We ran DFT (PBEsol) on tetragonal Zn2SSe (#115) (-2% (001) biaxial strain) and found that its a-axis lattice constant is 3.805 Å, its lattice constant c is 5.621 Å, its ρ_calc is 4.933 g/cm^3, its average nearest-neighbor distance is 2.344 Å, its smallest first-neighbour distance of sulfur is 2.322 Å and its longest S bond length in the first coordination shell is 2.322 Å. When trigonal HfSiC2 (#156) is calculated with DFT (PBEsol), the a-axis lattice constant is 3.365 Å, the lattice constant c is 5.319 Å, the ρ_calc is 7.342 g/cm^3, the average nearest-neighbor distance is 1.945 Å, the smallest first-neighbour distance of silicon is 1.849 Å and the longest Si bond length in the first coordination shell is 2.007 Å. When AlB2-type scandium diboride (#191) is calculated with DFT (PBEsol), the a-axis lattice constant is 3.127 Å, the lattice constant c is 3.491 Å, the ρ_calc is 3.739 g/cm^3, the average nearest-neighbor distance is 2.041 Å and the average distance from Sc to its 12 nearest neighbors is 2.511 Å. In experiments on it, a = 3.146, c = 3.518 Å (hexagonal) and the density is 3.67 g/cm³ (AlB2 type, 298 K). When antifluorite lithium telluride (#225) is calculated with DFT (PBEsol), the a-axis lattice constant is 6.446 Å, the ρ_calc is 3.508 g/cm^3, the average nearest-neighbor distance is 2.791 Å and the average distance from Te to its 8 nearest neighbors is 2.791 Å. As measured, it has a = 6.5 Å (fluorite, X-ray diffraction) and a density of 3.39 g/cm³ (fluorite, X-ray). We ran DFT (PBEsol) on CuAu-ordered GaAlN2 (#115) (+0.8% (001) biaxial strain) and found that its a-axis lattice constant is 3.167 Å, its lattice constant c is 4.384 Å, its ρ_calc is 4.709 g/cm^3, its average nearest-neighbor distance is 1.913 Å, its smallest first-neighbour distance of gallium is 1.953 Å and its longest Ga bond length in the first coordination shell is 1.953 Å. When KNa2Sb (Fm-3m) (at 3 GPa) is calculated with DFT (PBEsol), the a-axis lattice constant is 7.398 Å, the ρ_calc is 3.393 g/cm^3, the average nearest-neighbor distance is 3.204 Å, the smallest first-neighbour distance of potassium is 3.204 Å, the longest K bond length in the first coordination shell is 3.204 Å and the volumetric change is -10.82 %. Measurements on KNa2Sb (Fm-3m) at ambient pressure find a = 7.727 Å (X-ray diffraction). When calcite-type magnesium carbonate (under 6 GPa pressure) is calculated with DFT (PBEsol), the a-axis lattice constant is 4.597 Å, the lattice constant c is 14.49 Å, the ρ_calc is 3.167 g/cm^3, the average nearest-neighbor distance is 1.442 Å, the smallest first-neighbour distance of carbon is 1.288 Å and the longest C bond length in the first coordination shell is 1.288 Å. When MgCO3 (magnesite, R-3c) at ambient pressure is measured, a = 4.633, c = 15.016 Å and the density is 3 g/cm³ (specific gravity). When tetragonal Al2PSb (#115) (+1.2% uniaxial strain parallel to [110]) is calculated with DFT (PBEsol), the a-axis lattice constant is 4.123 Å, the lattice constant c is 5.801 Å, the ρ_calc is 3.481 g/cm^3, the average nearest-neighbor distance is 2.476 Å, the smallest first-neighbour distance of phosphorus is 2.429 Å and the longest P bond length in the first coordination shell is 2.429 Å.